Calculated properties

## aqueous [LaF4(OH)]²⁻, trigonal bipyramidal, singlet
ωB97M-V/SMD//B3LYP-D4 with no outer waters results
intrinsic atomic orbital charge on La: 1.68 e
mean intrinsic atomic orbital charge per F ligand: -0.74 e
intrinsic atomic orbital charge on the hydroxide ligand: -0.71 e
intrinsic atomic orbital charge on the most positive H: 0.355 e

## [La(H3SiO4)(H2O)7]2+ cation in aqueous media, square antiprismatic, singlet, ligand bound by 1 O, protonated at O ×3; ligand, in any protonation state: silicate
ωB97M-V/SMD//B3LYP-D4 with no outer waters results
intrinsic atomic orbital charge on La: 1.73 e
intrinsic atomic orbital charge on the H3SiO4 ligand: -0.59 e
mean intrinsic atomic orbital charge per water ligand: 0.12 e
intrinsic atomic orbital charge on the most positive H: 0.427 e

## aqueous [La(NH3)(OH)(H2O)7]²⁺, tricapped trigonal prismatic, singlet
ωB97M-V/SMD//B3LYP-D4 with no outer waters results
intrinsic atomic orbital charge on La: 1.70 e
intrinsic atomic orbital charge on the ammonia ligand: 0.17 e
mean intrinsic atomic orbital charge per water ligand: 0.10 e
intrinsic atomic orbital charge on the hydroxide ligand: -0.58 e
intrinsic atomic orbital charge on the most positive H: 0.426 e

## [LaF2(H2O)6]+ in aqueous media, eight-coordinate dodecahedral, singlet spin state
ωB97M-V/SMD//B3LYP-D4 with no outer waters results
intrinsic atomic orbital charge on La: 1.68 e
mean intrinsic atomic orbital charge per F ligand: -0.70 e
mean intrinsic atomic orbital charge per water ligand: 0.12 e
intrinsic atomic orbital charge on the most positive H: 0.424 e

## [LaCl(H2O)7]2+ cation in aqueous media, square antiprismatic, singlet
ωB97M-V/SMD//B3LYP-D4 with no outer waters results
intrinsic atomic orbital charge on La: 1.66 e
intrinsic atomic orbital charge on the Cl ligand: -0.65 e
mean intrinsic atomic orbital charge per water ligand: 0.14 e
intrinsic atomic orbital charge on the most positive H: 0.429 e

## [La(NH3)(H2O)7]³⁺(aq), square antiprismatic, singlet
ωB97M-V/SMD//B3LYP-D4 with no outer waters results
intrinsic atomic orbital charge on La: 1.80 e
intrinsic atomic orbital charge on the ammonia ligand: 0.17 e
mean intrinsic atomic orbital charge per water ligand: 0.15 e
intrinsic atomic orbital charge on the most positive H: 0.431 e

## aqueous [LaF5]²⁻, trigonal bipyramidal, singlet
ωB97M-V/SMD//B3LYP-D4 with no outer waters results
intrinsic atomic orbital charge on La: 1.71 e
mean intrinsic atomic orbital charge per F ligand: -0.74 e